{"formula": "short-circuited Mo(110)/Hf₀.₅Zr₀.₅O₂(001)/Mo(110) capacitor with a polar Pca2_1 film", "case": "8 cation planes thick, ordered alloy, bcc Mo strained to fit the film, abrupt single-domain model, polarization counted from cubic fluorite, with 1/2 O removed and 1/2 F added for each outermost cation at its top interface, polarized toward the top interface", "xc": "TASK on r2SCAN+rVV10 geometries", "remark": "not checked against measurements", "top-interface n-type SBH change from its stoichiometric value [eV]": 0.14}